First-principles data

Calculations on Co substituting for Al at the (211) twin boundary in θ-CuAl2 (solute coverage of 1.36 nm⁻²) with RPBE (remark: not checked against measurements; may include another fault beside the boundary) yield a segregation energy from the same sort of site in bulk CuAl2 (negative if bound) (most stable site) of -0.87 eV.